DFT (r2SCAN) predicts that Lu2Zn3Si [Fmmm] has a density of states within about 0.4 eV of the Fermi level of 0.450 states/eV per atom.